Computed values

Mg₂Zn₃Al₂ (110) surface [C2/m, No. 12], 11.1 Å film by OFR2 (remark: doubtful: it includes the strain energy of another functional's geometry) => surface energy 0.9 J/m²
In₃Te (110) surface [Pnma, No. 62], 8.8 Å film by PET-OMat-S (machine-learned potential) => surface energy 0.2 J/m²
BaAu₄As₂ (100) surface [C2/m, No. 12], 8.0 Å film by r²SCAN+D3(BJ)-ATM+SOC (remark: doubtful: it includes the strain energy of another functional's geometry) => surface energy 0.5 J/m²
FeRhPdZn (110) surface [F4̄3m, No. 216], 4.2 Å film by hybrid DFT (HSE06) (remark: doubtful: it includes the strain energy of another functional's geometry) => surface energy 1.6 J/m²
RhAl₃S₆ (112̄0) surface [R3̄, No. 148], 9.0 Å film by r²SCAN+D3(BJ)-ATM => surface energy 0.9 J/m²
Zr₄PtGa (101) surface [P4/mcc, No. 124], 4.2 Å film by DFT (r2SCAN) => surface energy 1.8 J/m²
V₈Co (110) surface [I4/mmm, No. 139], 18.5 Å film by DFT (LDA) (remark: doubtful: it includes the strain energy of another functional's geometry) => surface energy 3.1 J/m²
CoPtCu [I4mm], (100) surface, 5.3 Å film by DFT-PBEsol => surface energy 2.2 J/m²
Y4CS3 [I4/mmm], (100) surface, 10.8 Å film by r²SCAN+D3(BJ) => surface energy 0.9 J/m²
Ta₂Co₃Au₂ (0001) surface [R3̄m, No. 166], 19.9 Å film by EAM (force field) => surface energy 0.7 J/m²
MnPt6Zn5 [Cmmm], (010) surface, 12.0 Å film by DFT (r2SCAN) (remark: not the ground state) => surface energy 1.8 J/m²
YPo (101̄0) surface [Fm3̄m, No. 225], 5.1 Å film by hybrid DFT (HSE06) (remark: doubtful: it includes the strain energy of another functional's geometry) => surface energy 0.3 J/m²